Calculations on an S vacancy with added H near the interface of amorphous HfO2 on monolayer WS2 (1.5 Å into the monolayer WS2 from interface 1) with TASK (remark: one site in one model; the passivant doesn't stay bonded at the defect; its depth differs with its charge; the same calculation in HSE06 missed its lab check) yield an E_t − E_V (+1/0, ML WS2) of 1.34 eV.